Relaxed structures from a DFT study of perovskite BaTiO3 with 2 interstitial H and 1 Ba vacancy in 8 formula units; lowest arrangement found, stress-free

They can include metastable forms, forms that only their symmetry keeps from distorting, and reference structures, such as a clean host or a free molecule. Many lattices were held, and may come from another functional. Learned potentials proposed many of the starting structures, and made any amorphous part.

A crystal, started in the perovskite structure (7 Ba, 2 H, 24 O and 8 Ti atoms), relaxed in PBEsol with the lattice free:
41
Lattice="7.8835 0.0017 -0.0109 0.0014 8.0182 0.0133 -0.0111 0.0132 8.0545" pbc="T T T"
O 1.968 1.927 0.006
H 6.799 2.822 0.016
O 5.888 6.007 0.015
O 2.011 6.053 0.03
Ti 1.882 1.94 1.824
Ti 1.962 5.867 1.842
O 5.937 0.069 1.947
O 4.016 2.011 1.948
Ti 5.971 5.848 1.85
O 1.991 0.055 2.03
O 2.031 4.021 2.014
O 3.956 6.018 2.019
Ti 5.884 1.909 2.077
O 0.027 1.994 2.068
O 5.91 4.031 2.051
O 0.015 6.045 2.052
Ba 0.042 3.983 3.938
Ba 3.965 7.928 3.941
O 5.898 1.984 3.997
Ba 3.962 4.008 3.955
Ba 0.026 7.939 3.954
O 2.02 2.036 4.111
O 1.975 5.958 4.114
O 5.92 6.038 4.095
Ti 2.039 1.891 5.93
Ti 6.015 1.917 5.908
O 7.864 1.949 5.96
O 5.917 4.015 5.963
Ti 6.025 5.843 5.967
Ti 2.026 6.082 5.951
O 7.874 6.071 6.032
O 1.995 8.002 6.028
O 5.855 0.094 6.064
O 3.909 2.055 6.077
O 3.885 5.953 6.057
O 1.803 3.998 6.195
H 1.063 3.994 6.837
O 6.074 2.164 8.041
Ba 3.948 3.977 8.011
Ba -0.009 7.945 8.029
Ba 3.957 7.97 8.055
